1. In3Te4 in Fd-3m: PET-MAD-S 1.6 (machine-learned potential) (remark: without LO-TO splitting) highest zone-center phonon 149 cm⁻¹